Computed values

Task: estimate the PBE result for tetragonal BaPbSr2Hf4O12 (space group I4/mmm) (remark: doubtful: the cell and its end members may not have kept one structure).
Answer: energy of mixing from BaSrHf2O6 and PbSrHf2O6 in the P4/mmm structure -0.474 meV/atom